DFT results

MoReS2Se2 [P-6m2], +0.75% uniaxial strain along [11-20]
functional: PBE+D3(BJ)
c-axis lattice parameter: 12.48 Å
calculated density: 7.746 g/cc
mean nearest-neighbour distance: 2.466 Å
min. Mo–1NN distance: 2.402 Å
maximum distance from Mo to its first-shell neighbors: 2.407 Å
average strain perpendicular to the loading direction: -0.168 %

hexagonal disodium sulfide (Na2S) [P63/mmc]
functional: PBEsol
remark: doubtful
c-axis lattice parameter: 6.469 Å

trigonal ordered AlSb0.25As0.75 [P3m1]
functional: PBEsol
remark: doubtful
c-axis lattice parameter: 13.48 Å

hexagonal CuIO3 [P63]
functional: PBEsol
remark: doubtful
c-axis lattice parameter: 5.112 Å

rhombohedral ordered Cd0.6Hg0.4Te [R3m], +2% biaxial strain in the (100) plane
functional: PBE
c-axis lattice parameter: 58.52 Å
calculated density: 6.116 g/cc
mean nearest-neighbour distance: 2.879 Å
min. Cd–1NN distance: 2.876 Å
maximum distance from Cd to its first-shell neighbors: 2.904 Å
ε_zz (z normal to the (100) plane): -1.693 %

B2NAs [P-6m2]
functional: rev-vdW-DF2
remark: doubtful
c-axis lattice parameter: 6.688 Å

ilmenite-type zinc metagermanate [R-3], -1% uniaxial strain along [1-100]
functional: PBE
c-axis lattice parameter: 14.11 Å
calculated density: 5.989 g/cc
mean nearest-neighbour distance: 1.920 Å
min. O–1NN distance: 1.892 Å
maximum distance from O to its first-shell neighbors: 2.029 Å
average strain perpendicular to the loading direction: 0.344 %
observed: ZnGeO3 (ilmenite type, high-pressure phase, R-3): a = 4.957, c = 13.86 Å

Rb4Au7Sn2 [R-3m], +1.5% biaxial strain in the (11-20) plane
functional: PBE
c-axis lattice parameter: 29.98 Å
calculated density: 7.779 g/cc
mean nearest-neighbour distance: 2.987 Å
min. Au–1NN distance: 2.659 Å
maximum distance from Au to its first-shell neighbors: 2.827 Å
ε_zz (z normal to the (11-20) plane): -1.701 %
observed: unstrained Rb4Au7Sn2 (R-3m): a = 6.801, c = 29.09 Å (single crystal, single-crystal X-ray diffraction)

tetragonal ordered W0.5Mo0.5O3 [P4/n], -1.5% uniaxial strain along [100]
functional: PBE
c-axis lattice parameter: 8.185 Å
calculated density: 5.558 g/cc
mean nearest-neighbour distance: 1.819 Å
min. W–1NN distance: 1.747 Å
maximum distance from W to its first-shell neighbors: 1.917 Å
average strain perpendicular to the loading direction: 0.146 %

tetragonal MnCo4Ni3 [P-4m2], +0.8% biaxial strain in the (100) plane
functional: PBEsol
c-axis lattice parameter: 6.998 Å
calculated density: 9.111 g/cc
mean nearest-neighbour distance: 2.438 Å
min. Co–1NN distance: 2.423 Å
maximum distance from Co to its first-shell neighbors: 2.519 Å
ε_zz (z normal to the (100) plane): -0.962 %

beta-tridymite silicon dioxide, -2.4% uniaxial strain along [11-20]
functional: r2SCAN
c-axis lattice parameter: 8.580 Å
calculated density: 1.985 g/cc
mean nearest-neighbour distance: 1.597 Å
min. O–1NN distance: 1.595 Å
maximum distance from O to its first-shell neighbors: 1.602 Å
average strain perpendicular to the loading direction: 0.781 %
observed: unstrained SiO2 (high tridymite, P63/mmc): density 2.2 g/cm³ (high-temperature form); unstrained SiO2 (high-tridymite, hexagonal, P63/mmc): a = 5.03, c = 8.22 Å

tetragonal AuAg9In2 [P4/mmm], -2.4% biaxial strain in the (100) plane
functional: PBEsol
c-axis lattice parameter: 11.87 Å
calculated density: 11.32 g/cc
mean nearest-neighbour distance: 2.817 Å
min. Au–1NN distance: 2.792 Å
maximum distance from Au to its first-shell neighbors: 2.941 Å
ε_zz (z normal to the (100) plane): 3.221 %

tetragonal sodium disilicate (Na2Si2O5) [P4/mmm], +0.5% biaxial strain in the (100) plane
functional: PBE
c-axis lattice parameter: 7.607 Å
calculated density: 3.388 g/cc
mean nearest-neighbour distance: 1.882 Å
min. O–1NN distance: 1.702 Å
maximum distance from O to its first-shell neighbors: 1.753 Å
ε_zz (z normal to the (100) plane): -1.329 %
observed: unstrained Na2Si2O5 (β, P21/c): density 2.567 g/cm³ (X-ray density, X-ray diffraction)

TaNb2Ru3 [P4/mmm], -2.4% biaxial strain in the (100) plane
functional: PBE
c-axis lattice parameter: 10.01 Å
calculated density: 11.80 g/cc
mean nearest-neighbour distance: 2.713 Å
min. Ta–1NN distance: 2.690 Å
maximum distance from Ta to its first-shell neighbors: 2.690 Å
ε_zz (z normal to the (100) plane): 2.998 %

Ba2TiZrO6 [P4/mmm], +1% uniaxial strain along [100]
functional: r2SCAN
c-axis lattice parameter: 4.115 Å
calculated density: 6.109 g/cc
mean nearest-neighbour distance: 2.187 Å
min. Ti–1NN distance: 1.985 Å
maximum distance from Ti to its first-shell neighbors: 2.057 Å
average strain perpendicular to the loading direction: -0.234 %

rhombohedral ScInO3 [R3c], -1% biaxial strain in the (10-10) plane
functional: PBEsol
c-axis lattice parameter: 14.27 Å
calculated density: 5.743 g/cc
mean nearest-neighbour distance: 2.062 Å
min. In–1NN distance: 2.113 Å
maximum distance from In to its first-shell neighbors: 2.277 Å
ε_zz (z normal to the (10-10) plane): 0.951 %